When an iron dopant on a lead site (Fe_Pb) (site 2 of 2) in red lead (Pbam, no. 55) (1 in every 12 substituted) is calculated with r2SCAN+rVV10 (remark: doubtful: it relaxed to a cell whose proportions differ from the given one's by over 8%), the total spin magnetic moment of the cell is 4 μB and the largest on-site spin moment is 3.411 μB. When the (001) surface of PtSn4 (P4/nbm) (11.2 Å film) is calculated with DFT (LDA) (remark: doubtful: it includes the strain energy of another functional's geometry), the E_surf is 0.51 J/m2. When a neutral Ga vacancy in Li2TlGaSe4 (I-4) (64-atom cell) is calculated with RS-DDH, the calculated widest gap in the density of states around E_F is 1.109 eV, the calculated E_LUMO − E_HOMO is 1.109 eV, the total spin magnetic moment of the cell is 1 μB and the largest on-site spin moment is 0.172 μB. We ran DFT-PBEsol on As4CrMo (Cm, no. 8) and found that its DOS near E_F (about ±0.4 eV) is 0.493 states/eV per atom.